Simulation summary

compound & system & theory & remark & fracture-surface segregation energy of a substitutional solute relative to bulk CoSi$_2$, solute on the CoSi$_2$ side (negative if bound) [eV] \\
\hline
P substituting for Co at the coincidence interface of Si-terminated CoSi2(111) with N-terminated wurtzite AlN(000-1) & one solute atom per 1.10 nm², matched at 9:13 surface cells, rotated by 13.9°, AlN strained by 0.7% and 0.7% & r2SCAN & not checked against measurements; an idealized interface, with no sites tried inside the AlN; the conductor would break within itself first & -1.78 \\